Simulation summary

crystal  space group  case  method  remark  result
L12 Pt₃Ag  Pm3̄m, #221  scandium-on-silver substitution (Sc_{Ag}), 1 in 8  AM05  -  average DOS within approximately ±0.4 eV of the Fermi level 0.875 states/eV per atom
MnFeGa₁₂  Amm2, #38  neutral gallium vacancy (V_{Ga}) (next to 1 Fe, 9 Ga and 1 Mn), 28-atom cell  DFT-HSE06  doubtful: a label or description may not fit the structure that was computed  average DOS within approximately ±0.4 eV of the Fermi level 0.229 states/eV per atom
Pt₂Pd₉Ag  P4/mmm, #123  neutral antisite silver on the palladium sublattice (Ag_{Pd}) (site 4 of 4), 24-atom cell  DFT-r2SCAN  -  average DOS within approximately ±0.4 eV of the Fermi level 1.369 states/eV per atom
FeB-type titanium monosilicide  -  magnesium-on-silicon substitution (Mg_{Si}), 6.25% Mg  DFT-HSE06  -  average DOS within approximately ±0.4 eV of the Fermi level 0.343 states/eV per atom
Mg₄Ta₃MnN₈  R3̄m, #166  -  DFT-HSE06  -  average DOS within approximately ±0.4 eV of the Fermi level 0.145 states/eV per atom; DOS spin polarization near EF -1.79 %; maximum atom-resolved spin moment 4.236 Bohr magnetons
ordered CaPt₂Ga₁.₅Al₀.₅  P4̄m2, #115  -  HSEsol  -  average DOS within approximately ±0.4 eV of the Fermi level 0.342 states/eV per atom
Mg₂RhGa  P6₃/mmc, #194  neutral antisite gallium on the rhodium sublattice (Ga_{Rh}), 32-atom cell  r2SCAN+SOC  -  average DOS within approximately ±0.4 eV of the Fermi level 0.412 states/eV per atom
niobium(II) sulfide  P3m1, #156  manganese-on-niobium substitution (Mn_{Nb}), 1 in 18  DFT-HSE06  doubtful: the cell isn't fully relaxed  average DOS within approximately ±0.4 eV of the Fermi level 0.463 states/eV per atom; DOS spin polarization near EF -3.73 %; net magnetic moment of the simulation cell (spin only) 3.178 Bohr magnetons; maximum atom-resolved spin moment 4.195 Bohr magnetons
Cu₆ZnGa  P6̄m2, #187  -  DFT-r2SCAN  -  average DOS within approximately ±0.4 eV of the Fermi level 0.284 states/eV per atom
LaRhNiSnAs  P4/nmm, #129  -  DFT-PBEsol  -  average DOS within approximately ±0.4 eV of the Fermi level 0.663 states/eV per atom
Ti₂MoAu  P4/mmm, #123  neutral antisite titanium on the molybdenum sublattice (Ti_{Mo}), 32-atom cell  r2SCAN+rVV10  -  average DOS within approximately ±0.4 eV of the Fermi level 0.869 states/eV per atom
orthorhombic MnAl₆  -  silicon-on-aluminum substitution (Si_{Al}) (site 2 of 3), 4.17% Si  DFT-PBEsol  -  average DOS within approximately ±0.4 eV of the Fermi level 0.334 states/eV per atom
Zr₂PbO₂  I4/mmm, #139  hafnium-on-zirconium substitution (Hf_{Zr}), 25% Hf  DFT-HSE06  -  average DOS within approximately ±0.4 eV of the Fermi level 0.341 states/eV per atom
orthorhombic platinum monosilicide  -  palladium-on-silicon substitution (Pd_{Si}), 1 in 16  r2SCAN+SOC  -  average DOS within approximately ±0.4 eV of the Fermi level 0.214 states/eV per atom
ordered Hf₀.₇₅Ti₀.₂₅N  P4/mmm, #123  oxygen-on-nitrogen substitution (O_{N}) (next to 2 Hf and 4 Ti), 1 in 16  DFT-HSE06  -  average DOS within approximately ±0.4 eV of the Fermi level 0.292 states/eV per atom
Sr2PtPd3Si4  C222  In substituting for Pd (4-fold site), 1 in 9  DFT-PBEsol  -  average DOS within approximately ±0.4 eV of the Fermi level 0.447 states/eV per atom
CaTiSb₂  R3̄m, #166  zirconium-on-titanium substitution (Zr_{Ti}), 1 in 7  DFT-HSE06  -  average DOS within approximately ±0.4 eV of the Fermi level 0.248 states/eV per atom
HgCrF₆  R3̄, #148  zinc-on-mercury substitution (Zn_{Hg}), 1 in 4  DFT-PBEsol  -  average DOS within approximately ±0.4 eV of the Fermi level 0.489 states/eV per atom; DOS spin polarization near EF 100 %; net magnetic moment of the simulation cell (spin only) 8 Bohr magnetons; maximum atom-resolved spin moment 1.712 Bohr magnetons
Pt₂Pd₈MgInGe₂  I4/mmm, #139  -  SCAN  -  average DOS within approximately ±0.4 eV of the Fermi level 0.625 states/eV per atom
SrAu4Zn6  P-6m2  neutral Zn vacancy (11-fold site), 33-atom cell  DFT-PBEsol  -  average DOS within approximately ±0.4 eV of the Fermi level 0.348 states/eV per atom
Ba₃Sc₂ZrO₉  P3̄m1, #164  -  DFT-HSE06  -  average DOS within approximately ±0.4 eV of the Fermi level 0.586 states/eV per atom; G_VRH 70.16 GPa; VRH Young's modulus 179.8 GPa; c11 224.5 GPa; c12 88.47 GPa; c13 96.25 GPa
L12 Ni₃Ge  -  -  DFT (LDA)  -  average DOS within approximately ±0.4 eV of the Fermi level 0.703 states/eV per atom
YTaN2  R-3m  O substituting for N, 1 in 14  HISS  -  average DOS within approximately ±0.4 eV of the Fermi level 0.251 states/eV per atom
MgPd7Te2  Fmmm  -  DFT-r2SCAN  -  average DOS within approximately ±0.4 eV of the Fermi level 0.444 states/eV per atom
Sc₆IrAg₅  C2/m, #12  neutral silver vacancy (V_{Ag}) (site 1 of 3), 36-atom cell  optPBE-vdW  -  average DOS within approximately ±0.4 eV of the Fermi level 0.895 states/eV per atom
Nb6Zn7  R-3m  Ga substituting for Zn (6-fold site), 1 in 28  OFR2  -  average DOS within approximately ±0.4 eV of the Fermi level 0.623 states/eV per atom
PbO2  Pnma  Cd substituting for Pb, 1 in 8  DFT-HSE06  -  average DOS within approximately ±0.4 eV of the Fermi level 0.535 states/eV per atom
Ru₃PtNi₂  Pmma, #51  -  SOGGA  -  average DOS within approximately ±0.4 eV of the Fermi level 1.477 states/eV per atom
Ti₄Rh₃  R3̄, #148  neutral antisite rhodium on the titanium sublattice (Rh_{Ti}) (next to 7 Rh and 1 Ti), 28-atom cell  HSE12s  -  average DOS within approximately ±0.4 eV of the Fermi level 0.677 states/eV per atom
Zr₂NbMoS₈  Imm2, #44  neutral sulfur vacancy (V_{S}) (site 1 of 4), 24-atom cell  DFT (LDA)  -  average DOS within approximately ±0.4 eV of the Fermi level 0.449 states/eV per atom
Sr₂MgIr₃Sb₄  C222, #21  palladium-on-iridium substitution (Pd_{Ir}) (4-fold site), 1 in 9  DFT-PBEsol  -  average DOS within approximately ±0.4 eV of the Fermi level 0.466 states/eV per atom
MgTiFe₄  F4̄3m, #216  zinc-on-magnesium substitution (Zn_{Mg}), 1 in 4  DFT (LDA)  doubtful  average DOS within approximately ±0.4 eV of the Fermi level 0.967 states/eV per atom; DOS spin polarization near EF -0.75 %; net magnetic moment of the simulation cell (spin only) 21.9 Bohr magnetons; maximum atom-resolved spin moment 1.622 Bohr magnetons